{"compound": "tetragonal PbTiO3", "space_group": "P4mm", "experimental value": "formation enthalpy -286.5 kcal/mol (distorted CaTiO3 type, 298 K)", "method": "r²SCAN+U", "formation energy per atom [eV atom⁻¹]": -2.55}
{"compound": "LaLuO3", "space_group": "Pnma", "method": "r²SCAN", "optical dielectric constant calculated with r2SCAN": 4.36}
{"compound": "CuHg2AlS4", "space_group": "I-42m", "method": "a fit to the RPA's screening (on r²SCAN's bands)", "screening parameter μ [Å⁻¹]": 1.25}
{"compound": "Ti₂Zn₃Al₃", "space_group": "#47", "method": "r²SCAN with the coupling to phonons", "Sommerfeld coefficient γ (r2SCAN, SOC-corrected where applicable) [mJ/(mol K²)]": 7.95}
{"compound": "Nb₄O₅", "space_group": "#137", "method": "GGA-PBEsol", "net magnetization [μB per atom]": 0.00}
{"compound": "Sc₃Ti₂N₄", "space_group": "#12", "method": "r²SCAN", "minimum over directions of the phonon-limited resistivity ρ at 300 K (r2SCAN, with SOC correction if any) [μΩ cm]": 32.45}
{"compound": "Ti₅In₄Al (111) surface", "space_group": "#123", "method": "r²SCAN", "E_surf [J m⁻²]": 1.37}
{"compound": "PbPr₂Se₄", "space_group": "#122", "method": "HSE", "remark": "4f levels left out", "calculated minimum vertical gap between the valence and conduction bands [eV]": 2.41, "calculated band-gap energy (incl. SOC) [eV]": 2.05}
{"compound": "Pr₂SiO₄(CN₂)", "space_group": "#2", "method": "the Bethe-Salpeter equation for an X-ray absorption spectrum (on r²SCAN's bands)", "remark": "at one of O's 4 sites", "X-ray absorption cross section at the first maximum of the oxygen K edge from the Bethe–Salpeter equation [Mb]": 1.78}
{"compound": "Sr₂Ti₃O₈", "space_group": "#35", "method": "HSEsol", "net magnetization [μB per atom]": 0.00}
{"compound": "defect chalcopyrite CdAl₂Te₄", "space_group": "#82", "method": "r²SCAN+rVV10", "net magnetization [μB per atom]": 0.00}
{"compound": "Tl₂MnCl₄", "space_group": "#139", "method": "r²SCAN+rVV10", "shear modulus μ [GPa]": 7, "Young's modulus (Y) [GPa]": 20}
{"compound": "Sc₅ZrCo₄", "space_group": "#123", "method": "r²SCAN", "shear modulus μ [GPa]": 54, "Young's modulus (Y) [GPa]": 135}
{"compound": "Zr2PbN", "space_group": "P63/mmc", "system": "(10-11) surface", "method": "r²SCAN", "E_surf [J m⁻²]": 1.27}
{"compound": "Cu2CdSiTe2S2", "space_group": "C2", "system": "temperature: 300, mass of: Cd, mass: 65.0", "method": "Boltzmann equation in the hybrid HSE06, with Cd's mass set to 65", "orientationally averaged κ_ph at T = 300 K from the BTE with HSE06 force constants and an artificial mass for one element [W/(m K)]": 3.64, "lattice thermal conductivity along the most conductive direction at 300 K from the Boltzmann transport equation (HSE06, atomic mass of one element changed) [W/(m K)]": 3.80, "phonon thermal conductivity κ_ph in the lowest-κ direction at 300 K, from the Boltzmann equation with the HSE06 hybrid functional and a modified mass for one element [W/(m K)]": 3.36, "κ_L,max/κ_L,min at 300 K (HSE06 phonon BTE, mass of one element altered)": 1.13, "HSE06-BTE mean phonon thermal conductivity κ_ph at 300 K with no isotope disorder and the mass of one element substituted [W/(m K)]": 3.68, "mean frequency-normalised phonon broadening at 300 K from HSE06 Boltzmann transport with one element's atomic mass artificially changed [%]": 3.17}
{"compound": "Al₅As₃Se₃", "space_group": "#25", "method": "r²SCAN+rVV10", "atomic volume [Å³ per atom]": 23.8}
{"compound": "Ni₈Rh₃ (113) surface", "space_group": "#12", "method": "r²SCAN", "E_surf [J m⁻²]": 2.03}
{"compound": "Pd₂Bi", "space_group": "#36", "method": "r²SCAN+rVV10", "density [g cm⁻³]": 12.45, "energy relative to competing phases [meV per atom]": 47, "cohesive energy per atom [eV atom⁻¹]": 4.02, "DOS at the Fermi level [per eV per atom]": 0.26}
{"compound": "Ti2MoZn", "space_group": "P4/mmm", "system": "(103) surface", "method": "r²SCAN+rVV10", "workfunction [eV]": 4.26}
{"compound": "CaZrMn4Si4", "space_group": "P4/mmm", "method": "r²SCAN", "maximum on-site magnetic moment [μ_B]": 2.38, "magnetization [T]": 0.00, "magnitude of the spin polarisation P at the Fermi energy [%]": 0.00, "FM stabilisation energy against the most favourable competing order [meV per magnetic atom]": -20}
{"compound": "Sr₄Nb₅O₁₅", "space_group": "#12", "method": "r²SCAN", "net magnetization [μB per atom]": 0.00}
{"compound": "Cd2SnGeP4", "space_group": "I-4", "method": "HSE", "HSE06 conduction-band complexity factor": 0.9, "m_e* (HSE06, lightest direction) [m_0]": 0.10, "largest principal electron effective mass (HSE06) [m_0]": 0.11, "HSE06 minimum direct CB1–CB2 splitting near the CBM [eV]": 0.66, "assured n-type complexity factor calculated with the HSE06 hybrid functional": 0.9, "assured electron density-of-states effective mass (HSE06) [m_0]": 0.10}
{"compound": "Mg₂SnSiP₄", "space_group": "#82", "method": "r²SCAN", "r2SCAN-BTE phonon thermal conductivity at 300 K, maximised over all directions [W/(m K)]": 17.04}
{"compound": "AuSb₃", "space_group": "#166", "method": "the bands' velocities (r²SCAN, with PBEsol's spin-orbit correction)", "r2SCAN plasma energy including any spin-orbit correction [eV]": 8.40}